DFT results

r²SCAN run on (33-62) twin GB in MoP (WC prototype) (remark: not checked against measurements) finished: grain boundary energy per unit area = 1.814 J/m², area-normalized excess volume = 0.26 Å
RPBE run on Σ3 ATGB with boundary planes (110) and (114) and tilt axis [1-10] in cubic rock-salt TaC (remark: not checked against measurements) finished: grain boundary energy per unit area = 1.414 J/m²
PBEsol run on Σ3 (110)/(114)[1-10] asymmetric tilt grain boundary in fluorite NiSi2 (remark: not checked against measurements) finished: grain boundary energy per unit area = 0.841 J/m²
RPA run on the Σ5 (210)[001] symmetric tilt grain boundary in diamond-cubic C (remark: not checked against measurements; a coarse k-mesh) finished: grain boundary energy per unit area = 2.858 J/m²
r²SCAN run on the Σ19 (331)[1-10] symmetric tilt grain boundary in bcc Nb (remark: this method missed its lab check) finished: grain boundary energy per unit area = 1.147 J/m², area-normalized excess volume = 0.12 Å
r²SCAN run on Σ77 (8-23)[11-2] symmetric tilt grain boundary in CsCl-type NiAl (remark: not checked against measurements) finished: grain boundary energy per unit area = 1.3 J/m², area-normalized excess volume = 0.36 Å
r²SCAN run on the asymmetric 35.4° grain boundary (1 -4 1)/(-11 -4 5) (Σ27) in CsCl-type ScAl (remark: not checked against measurements; a lower structure may exist; may depend on the cell's size) finished: grain boundary energy per unit area = 0.71 J/m²
PBEsol run on the (331)[1-10] symmetric tilt grain boundary in rutile SnO2 (remark: not checked against measurements; a lower structure may exist) finished: grain boundary energy per unit area = 1.672 J/m²
r²SCAN run on the Σ99 (557)[1-10] symmetric tilt grain boundary in rock-salt TiN (remark: not checked against measurements) finished: grain boundary energy per unit area = 2.397 J/m², area-normalized excess volume = 0.33 Å
RPBE run on 45° asymmetrical (-3 0 -1)//(5 -3 4) boundary in C11b-structured WSi₂ (remark: not checked against measurements) finished: grain boundary energy per unit area = 1.8 J/m²
r²SCAN run on (111) twin GB in NiSi (MnP prototype) (remark: not checked against measurements) finished: grain boundary energy per unit area = 0.748 J/m², area-normalized excess volume = 0.21 Å
RPBE run on Σ3 (552)/(112)[1-10] ATGB in fcc Rh (remark: the same calculation in r2SCAN missed its lab check) finished: grain boundary energy per unit area = 0.549 J/m²
r²SCAN run on Σ19 (331)[1-10] symmetric tilt grain boundary in fcc Ir (remark: this method missed its lab check) finished: grain boundary energy per unit area = 1.421 J/m², area-normalized excess volume = 0.33 Å
r²SCAN run on [001] symmetric tilt GB Σ13(510) of fcc-Au (remark: this method missed its lab check) finished: grain boundary energy per unit area = 0.407 J/m², BFV (boundary free volume per unit area) = 0.32 Å
r²SCAN run on the Σ5 (210)[001] symmetric tilt grain boundary in bcc W (remark: this method missed its lab check) finished: grain boundary energy per unit area = 2.856 J/m², area-normalized excess volume = 0.30 Å
r²SCAN run on Σ9 (111)/(-1-15)[1-10] asymmetric tilt grain boundary in L12 Al3Sc (remark: not checked against measurements) finished: grain boundary energy per unit area = 0.876 J/m², area-normalized excess volume = 0.38 Å